Simulation summary

- amorphous In-Ga-Zn-O (In:Ga:Zn = 2:2:1), O atom (bonded to 3 Ga at 1.81 to 1.90 Å), sample 2, generated by quenching, no defect introduced: r²SCAN (remark: such values missed their lab check; a learned potential made the glass) ¹⁷O quadrupolar coupling constant C_Q 5.85 MHz, asymmetry parameter η of the electric field gradient tensor 0.30
- coincidence interface of Si-terminated NiSi2(111) with Ta-terminated WC-type TaN(0001), commensurate 7:12 interface supercell, rotated 10.9°, TaN strained -1%/-1%: r²SCAN (remark: this method missed its lab check; an idealized interface) thermodynamic work of adhesion 3.55 J m-2, W_sep (each side retains its interfacial atoms) 3.55 J m-2
- (01-12) GaF3 at the fivefold site, ligand transfer F* + Al(CH3)3 → CH3* + AlF(CH3)2, which hands CH3 to a top Ga atom (originally bonded to 5 F), A = 2.01 nm² per surface cell: rev-vdW-DF2//r²SCAN+rVV10 (remark: r2SCAN+rVV10 missed its lab check on barriers; no saddle was found; the barrier from the intact adsorbed state is unknown) overall activation energy with desorption included, taken as the largest climb from any state to a later one 1.61 eV
- RuO4 on the (0001) surface of ruthenium precovered with 7.9 hydrogen atoms per nm², lateral cell area: 1.02 nm²: optB88-vdW//rev-vdW-DF2 (remark: the same calculation in rev-vdW-DF2 missed its lab check on clean surfaces; an adsorbed state may be short-lived; it may split as it lands) adsorption energy ΔE_ads (exothermic negative) -4.29 eV
- Si4O5N2 glass, one Cl2 molecule, most stable location in one simulation box, center-to-nearest-atom distance in undisturbed glass: 2.72 Å, shortest contact: Cl···O 2.82 Å: r²SCAN+rVV10 (remark: not checked against measurements; a learned potential made the glass; for the intact gas, which may also react with the glass) ΔE_sol (free gas → dissolved state, negative if exothermic) 0.04 eV, vibrational zero-point contribution to the solution energy E_sol 0.04 eV
- isolated neutral Fe–Ag diatomic system, minimum-energy electronic state among those found: scalar-relativistic r²SCAN energy spacing of the two most stable electronic configurations identified at an interatomic distance of 0.9 Å 0.55 eV, energy spacing of the two most stable electronic configurations identified at an interatomic distance of 1 Å 0.76 eV, energy spacing of the two most stable electronic configurations identified at an interatomic distance of 1.1 Å 0.37 eV, energy spacing of the two most stable electronic configurations identified at an interatomic distance of 1.2 Å 0.55 eV, energy spacing of the two most stable electronic configurations identified at an interatomic distance of 1.3 Å 0.90 eV, energy spacing of the two most stable electronic configurations identified at an interatomic distance of 1.4 Å 0.15 eV
- NiAl [Pm-3m, cubic], step along [010] on the Al-ended (100) surface, unreconstructed single-layer step, vicinal (201) surface, terrace width 5.7 Å, second most stable edge termination in PBEsol at mid-range chemical potentials, lowest-coordinated atom Al (CN 6), 0.5 excess Al atoms per period relative to bulk and terraces: GGA-PBEsol (remark: such dipoles came out smaller than the few measured ones) step dipole moment per repeat unit (positive when it reduces the work function) -0.197 D
- gas-phase dissociation AlH2(iBu) → AlH(iBu) + H: B2GP-PLYP-D3(BJ)//ωB97X-D3(BJ) (remark: not checked against measurements) ΔE_diss(0 K) 3.50 eV
- atomic O adsorbed on Mo(110) precovered with 1.7 C6H6 per nm², 1.75 nm² cell: optB88-vdW//rev-vdW-DF2 (remark: the same calculation in rev-vdW-DF2 missed its lab check on clean surfaces; the clean surface's cell may differ in width) ΔE_ads relative to the clean surface (positive = weaker adsorption) -0.04 eV
- Al [Fm-3m, cubic], (3 -1 1) surface, unreconstructed (100) vicinal: GGA-PBEsol (remark: not checked against measurements) surface energy γ 1.15 J m-2
- amorphous HfO2 with 6.7×10¹⁴ OH/cm², reaction OH* + nPrCOOH → C4H7O2* + H2O (nPrCOOH = butanoic acid), slab cell with a surface area of 1.19 nm²: r²SCAN+rVV10 (remark: not checked against measurements; one patch of a glass that a learned potential made; other bonds change too) adsorbed-product state energy with respect to the isolated reactants -1.69 eV, overall energy change of reaction from isolated reactants to isolated products -0.45 eV, energy required to desorb the gaseous product 1.24 eV
- TaN [P-62m, hexagonal], Cl trapped at a vacancy of N, Cl adjacent to 5 Ta and 4 N: RPBE on rescaled r²SCAN geometries (remark: not checked against measurements; the small cell strains the interstitial, raising its energy) interstitial Cl–vacancy binding energy without zero-point correction (positive = attractive) 3.26 eV, zero-point-corrected vacancy binding energy E_bind of interstitial Cl (ZPE from r2SCAN, positive when binding is favorable) 3.25 eV
- InGaZnO4 [P2/m], Zn on Ga's site next to a vacancy of O, with its cations ordered, in its lowest form at each charge: HSE (remark: not checked against measurements) E(+1/−1) - E_VBM 2.96 eV, shift per unit pressure of the (+1/-1) defect level measured from the valence band edge, ET − EV -23 meV/GPa, pressure coefficient of the energy separation from the (+1/-1) level up to the CBM 46 meV/GPa
- the gas-phase dissociation BFCl → BF + Cl: ωB97M-V//ωB97X-D3(BJ) (remark: not checked against measurements) ΔE_diss(0 K) 2.75 eV
- diamond cubic Si, Pd_Si center, charge +1, spin 1/2, about C3v symmetry, nucleus: Si with 4 Si at 2.34 to 2.35 Å, 2.34 Å from the atom with the most spin, mean of 3 alike: HSE Voronoi spin population of the atom 0.019 electrons, local p-channel spin population (PAW-sphere projection) 0.001 electrons, d-orbital spin population in the atom's PAW sphere 0.004 electrons
- clean W(110) surface, reaction Mo(NtBu)2(NMe2)2 → Mo(NtBu)2(NMe2)* + NMe2* (Mo(NtBu)2(NMe2)2 = bis(tert-butylimido)bis(dimethylamido)molybdenum) at a full inhibitor layer of (dimethylamino)trimethylsilane (bound by SiMe3(NMe2) → SiC5H14N* + ½ H2; 2.0 per nm²), surface cell area 1.48 nm², p = 10 Pa: transition-state theory on optB88-vdW//r²SCAN+rVV10 (remark: not checked against measurements; a product has no bond to the surface, and might desorb; an unconfirmed saddle; its electronic state is in doubt; the inhibitors move aside, over an unknown barrier; with estimated vibrations) base-10 logarithm of the per-site net rate in s⁻¹ at 150 °C, assuming no competing reactions -25.4, base-10 logarithm of the per-site net rate in s⁻¹ at 250 °C, assuming no competing reactions -21.8, base-10 logarithm of the per-site net rate in s⁻¹ at 350 °C, assuming no competing reactions -19.5
- Mg at the Σ3 (112)[1-10] symmetric tilt grain boundary in fcc Rh, substituting on the most open Rh site, one solute atom per 0.71 nm²: r²SCAN (remark: this method missed its lab check) dopant or impurity segregation energy, bulk Rh substitutional site as zero (negative if trapped) -0.17 eV
- amorphous SiO2 with 4.1×10¹⁴ OH/cm², reaction O-H* + SiH2I2 → O-SiHI2* + H2, surface cell area 1.45 nm², p = 10 Pa: transition-state theory on HSE06-D3(BJ)//r²SCAN+rVV10 (remark: r2SCAN+rVV10 missed its lab check on sticking probabilities; one patch of a glass that a learned potential made; the slab has a lower form; with estimated vibrations) log10(k/s⁻¹) from the adsorbed state at 250 °C -1.6
- electron-induced heterolytic cleavage ZnClBr → ZnCl⁺ + Br⁻ in the gas phase: r²SCAN-D4//ωB97X-D3(BJ) (remark: not checked against measurements) 0 K thermochemical threshold energy 9.66 eV
- the reaction Mo((CH3)3CN)2(N(CH3)2)2* → Mo((CH3)3CN)2(N(CH3)2)* + N(CH3)2* on Si-terminated hexagonal MoSi2(10-11): harmonic transition-state theory on RPBE//rev-vdW-DF2 log10 of the reverse rate constant in s⁻¹ at 300 °C, per site at unit coverages -5.2, log10 of the reaction probability per gas-surface collision at 300 °C -20.1
- Se-substituted GaAs (F-43m, As-site dopant fraction 6.25%, dopant concentration 1.4×10²¹ cm⁻³), periodically doped with neutral impurities, r2SCAN cell parameters from before doping, excluding SOC: HSE06 on r²SCAN geometries (remark: this method missed its lab check) rigid-band blue shift of the absorption edge of the undoped host at the same electron density 0.907 eV, m*_opt (undoped host, rigid bands, same electron concentration) 0.235 m_0, bare plasma frequency ωp of the pristine host under rigid-band n-type doping to the same carrier density 2.84 eV
- single Bi atom on a pristine 2D GaS sheet, one monolayer thick and freestanding, as adsorbed: r²SCAN+rVV10 QTAIM charge of Bi 0.06 e, Hirshfeld magnetic moment of Bi 2.75 μ_B, total spin moment M_tot 3 μ_B, closest Bi–S distance 3.81 angstrom
- amorphous Si3N4 surface with 4.3 NH2 nm⁻² and 4.3 NH nm⁻², reaction N-H* + MoO2Br2 → N-MoO2Br* + HBr at a full inhibitor layer of acetylacetone (enol) (bound by Hacac + NH2* → C5H7O2* + NH3; 3.4 per nm²), less one molecule per cell,, surface cell area 1.16 nm², p = 10 Pa: transition-state theory on rev-vdW-DF2//r²SCAN+rVV10 (remark: not checked against measurements; from a constrained structure, not a true saddle; its edge-sharing tetrahedra may be unusually reactive; one patch of a glass that a learned potential made; the products lie above the transition state; the slab has a lower form; with estimated vibrations) base-10 logarithm of the per-site net rate in s⁻¹ at 250 °C, assuming no competing reactions -4.2, base-10 logarithm of the per-site net rate in s⁻¹ at 400 °C, assuming no competing reactions -3.3, base-10 logarithm of the per-site net rate in s⁻¹ at 550 °C, assuming no competing reactions -2.7
- zinc-blende ZnTe, Cr_i center: r²SCAN+rVV10 Bader charge on Cr for defect charge state q = +2 0.95 e, Bader charge on Cr for defect charge state q = +1 0.76 e